DFT results

PET-OMat-S (machine-learned potential) run on triclinic Hf6C3N2O in P-1, No. 2, neutral V_C (site 2 of 2), supercell size: 36 atoms, reference: pure elements finished: formation energy = 2.34 eV
PBEsol run on tetragonal Ca4MgGa3 in P4/mmm, No. 123, neutral V_Ga (site 3 of 3), supercell size: 32 atoms, reference: pure elements finished: formation energy = 1.08 eV
PET-OMat-S (machine-learned potential) run on tetragonal Ba2Pt3CuGe4 in P-4m2, No. 115, neutral Ge_Pt (5-fold site), supercell size: 30 atoms, reference: pure elements finished: formation energy = 0.84 eV
PBEsol run on trigonal TaNbW2Co8 in P3m1, No. 156, neutral V_Co (site 2 of 4), supercell size: 36 atoms, reference: pure elements (remark: doubtful: the cells may be in different spin or electronic states, so their differences needn't come from the stated change) finished: formation energy = 2.27 eV
SevenNet-l3i5 (machine-learned potential) run on GaAl5P6 in P-4m2, neutral Ga-on-Al antisite (site 3 of 3), 48-atom cell, from the pure elements finished: formation energy = 0.43 eV
HSE06 run on rhombohedral SnGe in R3m, No. 160, neutral V_Sn (site 5 of 7), supercell size: 42 atoms, chemical potential limit: Ge-rich (remark: doubtful: it includes the strain energy of another functional's geometry) finished: formation energy = 1.59 eV
PET-OMat-S (machine-learned potential) run on Ta2MoCo9 in P-3m1, neutral Co vacancy (next to 8 Co, 1 Mo and 3 Ta), 36-atom cell, from the pure elements finished: formation energy = 1.94 eV
r2SCAN run on MgLaZnIn2 in I-4m2, neutral Zn vacancy, 25-atom cell, from the pure elements finished: formation energy = 1.46 eV
r²SCAN+SOC run on tetragonal ScAg2Sb in P4/mmm, No. 123, neutral V_Sb, supercell size: 32 atoms, reference: pure elements (remark: doubtful: it includes the strain energy of another functional's geometry) finished: formation energy = 2.48 eV
LDA run on YScGa in P4/nmm, neutral Ga-on-Y antisite, 24-atom cell, from the pure elements (remark: doubtful: it includes the strain energy of another functional's geometry) finished: formation energy = 1.19 eV
r²SCAN+SOC run on tetragonal Ir2Zn2B in P4/mbm, No. 127, neutral V_Ir, supercell size: 40 atoms, reference: pure elements finished: formation energy = 1.52 eV
PET-OMat-S+D3(BJ) (machine-learned potential) run on trigonal Ga7AlSe5S3 in P3m1, No. 156, neutral V_Se (site 1 of 5), supercell size: 48 atoms, reference: pure elements finished: formation energy = 3.18 eV
HSE06 run on monoclinic LuTaO4 (lutetium orthotantalate) in P2_1/c, No. 14, neutral Ta_i, supercell size: 48 atoms, reference: pure elements finished: formation energy = 5.39 eV
PET-OMat-S (machine-learned potential) run on trigonal Sc3Pd2Al3Si in P31m, No. 157, neutral Pd_Sc, supercell size: 54 atoms, reference: pure elements finished: formation energy = 0.74 eV
optB88-vdW run on tetragonal Ta2VW3 in P4/mmm, No. 123, neutral Vac_W (14-fold site), supercell size: 24 atoms, reference: pure elements (remark: doubtful: it includes the strain energy of another functional's geometry) finished: formation energy = 3.15 eV
r²SCAN+rVV10 run on triclinic Fe4Ni3 in P-1, No. 2, neutral V_Fe (site 1 of 5), supercell size: 28 atoms, chemical potential limit: Fe-rich (remark: doubtful: it includes the strain energy of another functional's geometry) finished: formation energy = 1.69 eV
OFR2 run on hexagonal V2W3N5 in P-6m2, No. 187, neutral vanadium-on-W antisite defect (site 2 of 2), supercell size: 40 atoms, reference: pure elements (remark: doubtful: it includes the strain energy of another functional's geometry) finished: formation energy = -2.65 eV
r²SCAN+rVV10 run on monoclinic Sr4GeTeI2 in P2/m, No. 10, neutral V_I (site 1 of 2), supercell size: 32 atoms, reference: pure elements finished: formation energy = 4.09 eV
LAK run on monoclinic BaAl4Se7 in Pc, No. 7, neutral V_Se (site 4 of 7), supercell size: 24 atoms, reference: pure elements (remark: doubtful: it includes the strain energy of another functional's geometry) finished: formation energy = 3.06 eV
LDA run on monoclinic Y2Se3 (yttrium sesquiselenide) in C2/m, No. 12, neutral V_Y (site 3 of 3), supercell size: 30 atoms, chemical potential limit: Y-rich (remark: doubtful: it includes the strain energy of another functional's geometry) finished: formation energy = 7.75 eV
r2SCAN run on tetragonal Cu3AsTe4 in I-42m, No. 121, neutral V_As, supercell size: 32 atoms, reference: pure elements finished: formation energy = 1.20 eV
SevenNet-l3i5 (machine-learned potential) run on tetragonal GaAl2N3 in P4/nmm, No. 129, neutral V_Ga, supercell size: 48 atoms, reference: pure elements finished: formation energy = 3.08 eV
PET-OMat-S (machine-learned potential) run on tetragonal Ti2Nb2CN3 in P4/mmm, No. 123, neutral C_N (next to 2 Nb and 4 Ti), supercell size: 32 atoms, reference: pure elements finished: formation energy = 1.21 eV
r2SCAN run on rhombohedral Pb8S3SeTe4 in R-3m, No. 166, neutral Li_i, supercell size: 32 atoms, reference: pure elements finished: formation energy = -0.28 eV
PBEsol run on rhombohedral InGaAl5P7 in R3m, No. 160, neutral V_P (site 5 of 7), supercell size: 42 atoms, reference: pure elements finished: formation energy = 3.97 eV
r2SCAN run on tetragonal BaSr15 in P4/mmm, No. 123, neutral V_Sr (site 6 of 7), supercell size: 32 atoms, chemical potential limit: Sr-rich finished: formation energy = 1.12 eV
r2SCAN run on triclinic In5Al3As6Sb2 in P1, No. 1, neutral Sb_In (site 5 of 5), supercell size: 32 atoms, reference: pure elements finished: formation energy = 2.15 eV
PET-OMat-S (machine-learned potential) run on monoclinic In4Ga3AlP8 in Pm, No. 6, neutral V_Ga (site 2 of 3), supercell size: 32 atoms, reference: pure elements finished: formation energy = 3.99 eV
r2SCAN run on monoclinic HfTi3VN5 in Cm, No. 8, neutral O_i, supercell size: 30 atoms, reference: pure elements finished: formation energy = 1.15 eV
rVV10 run on hexagonal MgPbSSe in P-6m2, No. 187, neutral Pb_Se, supercell size: 32 atoms, reference: pure elements (remark: doubtful) finished: formation energy = 3.13 eV
PBEsol run on cubic TaFe4Zn in F-43m, No. 216, neutral V_Zn, supercell size: 24 atoms, reference: pure elements finished: formation energy = 2.70 eV
BEEF-vdW run on Si in P2221, neutral Si vacancy (site 5 of 7), 72-atom cell, from the pure elements (remark: doubtful: it includes the strain energy of another functional's geometry) finished: formation energy = 3.44 eV